Calculated properties

ZrPdZn11 (C2/m); DFT-r2SCAN; enthalpy of formation: -0.23 eV/atom
FrSi(P2O7)F (P21); DFT-r2SCAN; mean Fr Bader volume: 41.9 Å^3; mean Si Bader volume: 2.4 Å^3; mean P Bader volume: 2.8 Å^3; mean O Bader volume: 15.3 Å^3; mean F Bader volume: 15.0 Å^3